First-principles data

SnMg2F6 (P-62m), -1% uniaxial strain along [0001] by LDA => strain energy per atom 0.460 meV atom⁻¹, applied uniaxial stress (σ > 0 for tension) -0.806 GPa
L21 MnCo₂Al, +0.8% biaxial strain in the (110) plane by MACE-MPA-0 (machine-learned potential) => strain energy per atom 1.773 meV atom⁻¹, half-trace of the in-plane stress tensor (compression negative) 2.981 GPa
rhombohedral Al1 Ga4 N1 P4 (R3m, no. 160), -3% biaxial strain in the (0001) plane by GFN1-xTB (tight binding) => strain energy per atom 19.38 meV atom⁻¹, half-trace of the in-plane stress tensor (compression negative) -5.314 GPa
trigonal tellurium (Te) (P3₁21, no. 152), +1.8% shear strain between [11-20] and [1-100] by PBEsol+D3 => strain energy per atom 1.100 meV atom⁻¹, shear stress component 0.596 GPa
D019 Fe₃Ga (P6₃/mmc, no. 194), -3% biaxial strain in the (0001) plane, other dimensions held by CHGNet 0.3.0 (machine-learned potential) => strain energy per atom 15.42 meV atom⁻¹, half-trace of the in-plane stress tensor (compression negative) -6.896 GPa
C4H9N (P21/c), +4.5% shear strain between [100] and [010] by PET-OMat-S+D3(BJ) (machine-learned potential) => strain energy per atom 0.526 meV atom⁻¹, shear stress component 0.321 GPa
A15 niobium-tin (Pm3̄n, no. 223), +3% biaxial strain in the (001) plane, other dimensions held by GGA-PBEsol (remark: doubtful) => strain energy per atom 31.00 meV atom⁻¹
monoclinic Ag1 Co8 Ni1 Pt2 (P2/m, no. 10), +2% uniaxial strain along [010], other dimensions held by PET-OMat-S (machine-learned potential) => strain energy per atom 3.494 meV atom⁻¹, applied uniaxial stress (σ > 0 for tension) 4.456 GPa
δ-titanium hydride (Fm3̄m, no. 225), +2% uniaxial strain along [110], other dimensions held by PET-MAD-S 1.6 (machine-learned potential) => strain energy per atom 1.459 meV atom⁻¹, applied uniaxial stress (σ > 0 for tension) 3.264 GPa
Ge2Si7C (Imm2), +3% shear strain between [010] and [100] by MACE-MPA-0 (machine-learned potential) => strain energy per atom 1.486 meV atom⁻¹, shear stress component 0.849 GPa
orthorhombic Co3 Mn2 Si1 (Cmmm, no. 65), +3% biaxial strain in the (001) plane by SevenNet-0 (machine-learned potential) => strain energy per atom 6.133 meV atom⁻¹, half-trace of the in-plane stress tensor (compression negative) 3.422 GPa
orthorhombic carbon disulfide (CS₂) (Cmce, no. 64), +1.5% biaxial strain in the (010) plane by rVV10 => strain energy per atom 0.314 meV atom⁻¹, half-trace of the in-plane stress tensor (compression negative) 0.153 GPa
trigonal Ge1 Si5 (P3m1, no. 156), -2.4% uniaxial strain along [11-20] by LDA => strain energy per atom 6.165 meV atom⁻¹, applied uniaxial stress (σ > 0 for tension) -3.845 GPa
hexagonal Ga1 In1 S3 (P6₁, no. 169), +2% biaxial strain in the (0001) plane by PET-OMAD-S (machine-learned potential) => strain energy per atom 2.986 meV atom⁻¹, half-trace of the in-plane stress tensor (compression negative) 0.950 GPa
1T-platinum disulfide, +3% biaxial strain in the (10-10) plane by rVV10 => strain energy per atom 10.91 meV atom⁻¹, half-trace of the in-plane stress tensor (compression negative) 3.185 GPa
rhombohedral graphite (carbon) (R3̄m, no. 166), -1% uniaxial strain along [0001] by rev-vdW-DF2 => strain energy per atom 0.165 meV atom⁻¹, applied uniaxial stress (σ > 0 for tension) -0.424 GPa